First-principles data

| crystal | symmetry | system | theory | ΔE_sub [eV] |
|---|---|---|---|---|
| Ni₂La₂GeAs | P6̄m2 | substitutional Al on the Ge site (Al_Ge), substitution level 1/4 | PET-OMat-S (machine-learned potential) | 1.03 |